Simulation summary

ordered NaLiS0.5Se0.5 in P4mm, tetragonal / hybrid DFT (HSE06) / volume: 18.6 Å³/atom
MnAuGa in P63/mmc, hexagonal / MS-PBEl / calculated band gap: 0.00 eV